Calculated properties

[GGA-PBEsol] (010) GaAlSe3 surface (#8), 7.6-Å-thick slab: mean nearest-neighbour distance = 2.383 Å, geometric slab thickness excluding atomic radii = 6.537 Å, shortest nearest-neighbor distance = 2.335 Å
[GGA-PBEsol] CoAu3Cu2Sn6 (P-3m1), (10-10) surface, 7.2 Å film: mean nearest-neighbour distance = 2.619 Å, geometric slab thickness excluding atomic radii = 6.291 Å, shortest nearest-neighbor distance = 2.480 Å
[GGA-PBEsol] (11-20) BaPbS2 surface (#166), 4.3-Å-thick slab: mean nearest-neighbour distance = 2.730 Å, geometric slab thickness excluding atomic radii = 2.171 Å, shortest nearest-neighbor distance = 2.647 Å
[GGA-PBEsol] (100) ordered HfGe0.5Si1.5 surface (#5), 8.8-Å-thick slab: mean nearest-neighbour distance = 2.603 Å, geometric slab thickness excluding atomic radii = 6.680 Å, shortest nearest-neighbor distance = 2.550 Å
[GGA-PBE] (100) ordered Sn0.5Si0.5O2 surface (#31), 7.5-Å-thick slab (remark: doubtful: the cell's symmetry or starting geometry may have kept it from a lower structure): mean nearest-neighbour distance = 1.837 Å, geometric slab thickness excluding atomic radii = 6.758 Å, shortest nearest-neighbor distance = 1.638 Å
[PBE+D3(BJ)] 1T-vanadium ditelluride (#164), 2D slab, 3L: mean nearest-neighbour distance = 2.674 Å, geometric thickness (center to center of the outermost atoms) = 16.36 Å, average interlayer spacing = 6.442 Å
[PBE+D3(BJ)] hafnium diselenide (#194), 2D slab, 1L: mean nearest-neighbour distance = 2.691 Å, geometric thickness (center to center of the outermost atoms) = 3.368 Å, unit-cell parameter a = 3.636 Å
[LDA] (11-20) ScCdInO4 surface (#160), 6.8-Å-thick slab: mean nearest-neighbour distance = 2.048 Å, geometric slab thickness excluding atomic radii = 5.583 Å, shortest nearest-neighbor distance = 1.917 Å
[PBE+D3(BJ)] PtPdS4 (P2/m), sheet, 2 layers: mean nearest-neighbour distance = 2.383 Å, geometric thickness (center to center of the outermost atoms) = 7.184 Å, average interlayer spacing = 4.705 Å
[GGA-PBEsol] (110) beta1-NiZn surface, 11.3-Å-thick slab: mean nearest-neighbour distance = 2.453 Å, geometric slab thickness excluding atomic radii = 9.611 Å, shortest nearest-neighbor distance = 2.403 Å
[GGA-PBE] (11-20) copper indium oxide surface (#160), 3.5-Å-thick slab: mean nearest-neighbour distance = 1.955 Å, geometric slab thickness excluding atomic radii = 2.143 Å, shortest nearest-neighbor distance = 1.869 Å
[GGA-PBEsol] Ga2PAs (Pmn21), (100) surface, 5.9 Å film: mean nearest-neighbour distance = 2.366 Å, geometric slab thickness excluding atomic radii = 4.507 Å, shortest nearest-neighbor distance = 2.325 Å
[GGA-PBE] (100) Na3AsSe4 surface (#114), 7.4-Å-thick slab: mean nearest-neighbour distance = 2.586 Å, geometric slab thickness excluding atomic radii = 7.508 Å, shortest nearest-neighbor distance = 2.331 Å
[GGA-PBEsol] Ti2Pd3 (Cmcm), (001) surface, 9.1 Å film: mean nearest-neighbour distance = 2.572 Å, geometric slab thickness excluding atomic radii = 6.806 Å, shortest nearest-neighbor distance = 2.555 Å
[GGA-PBE] (100) ordered In0.5Al0.5N surface (#33), 11.5-Å-thick slab: mean nearest-neighbour distance = 1.923 Å, geometric slab thickness excluding atomic radii = 9.741 Å, shortest nearest-neighbor distance = 1.773 Å
[r²SCAN] (100) In3AsSb2 surface (#119), 6.8-Å-thick slab: mean nearest-neighbour distance = 2.745 Å, geometric slab thickness excluding atomic radii = 5.196 Å, shortest nearest-neighbor distance = 2.644 Å